compound  symmetry  case  functional  result
InAl₃Ga₂N₆  Cm  -  r²SCAN+D3(BJ)  highest Gamma-point phonon wavenumber of the calculated cell 767.3 cm⁻¹; excess enthalpy over a mechanical mixture of P31m InGa₅N₆ and P31m InAl₅N₆ -8.062 meV/atom
ordered Hg₀.₅Zn₀.₅Se  P4̄m2  external pressure of 3 GPa  N12-SX  theoretical VBM–CBM gap 0.99 eV